First-principles data

- cubic InP (F-43m), germanium on the indium sublattice at the In-core Lomer dislocation, Burgers vector 1/2⟨110⟩, line along ⟨110⟩, glide plane (001), core structure: 5/7 ring, one defect per 16.7 Å of line: dielectric-dependent r2SCAN hybrid on r2SCAN geometries (remark: the same calculation in r2SCAN missed its lab check in Si; includes the potential of a charged line, which depends on the cell; the crystal between the cell's cores is strongly sheared) Eb to the dislocation (q = +1, Eb > 0 attractive) 1.30 eV